First-principles data

* Hf5TiN6 (hafnium titanium nitride) in C2/m: r²SCAN net magnetization 0.0 μB per atom
* Ru3Al2Si in Cmmm: r²SCAN net magnetization 0.0 μB per atom
* Ca3Sc8ThO16 (calcium scandium thorium oxide) in P21: r²SCAN net magnetization 0.0 μB per atom
* Sr16W7SeO40 in Pm: r2SCANh net magnetization 0.0 μB per atom
* Li2MgSbSe4Tl in P63mc: r2SCAN+rVV10 net magnetization 0.0 μB per atom
* intermetallic Nb3WIr2Pt6 in Pmm2: PBEsol net magnetization 0.0 μB per atom
* LaPrF6 (lanthanum praseodymium fluoride) in P321: r²SCAN (remark: 4f moments left out) net magnetization 0.0 μB per atom
* intermetallic LaNb7Cr16 in P-43m: r²SCAN net magnetization 0.0 μB per atom
* CuSn2Sb3 (copper tin antimonide) in Cc: r2SCAN+rVV10 net magnetization 0.0 μB per atom
* hollandite-type KMn4O8: PBEsol net magnetization 0.0 μB per atom
* N7OY8 in Fm-3m: r²SCAN net magnetization 0.0 μB per atom
* Rb2PbTe2 in Ibam: r²SCAN net magnetization 0.0 μB per atom